[WC] cubic GeTe: calculated energy gap = 0.22 eV [experiment: GeTe (R3m): optical gap 0.8 eV (crystalline, approximate absorption edge, probably Burstein-shifted above the true gap)]
[vdW-DF-cx] GeBi2SeTe3 in Imm2: calculated energy gap = 0.00 eV
[HSE06+D3(BJ)] AsGaSe2Te in Cm, with the lattice vectors of SbGaSe2Te: calculated energy gap = 0.45 eV
[DFT-r2SCAN] nickel germanide (NiGe) in F-43m: calculated energy gap = 0.00 eV
[revPBE+SOC] rock-salt RbF in Fm-3m: calculated energy gap = 6.07 eV [experiment: band gap 10.4 eV]
[GW (G0W0@PBE)] lead tin titanium oxide (Pb2SnTiO6) in P4mm: calculated energy gap = 3.49 eV
[DFT (LDA)] Fe2CoNi intermetallic in P4/mmm, under biaxial strain of +0.5% in the (001) plane: calculated energy gap = 0.00 eV
[PBE+D3(BJ)] CdPbSeTe in R3m: calculated energy gap = 0.83 eV